DFT results

compound & symmetry & case & method & work function Φ [eV] \\
\hline
NaO$_3$ & #44 & (010) surface, 13.5 Å film & r2SCAN & 5.53 \\
SrCa$_2$Ir & #63 & (001) surface, 18.4 Å film & r2SCAN+SOC & 2.77 \\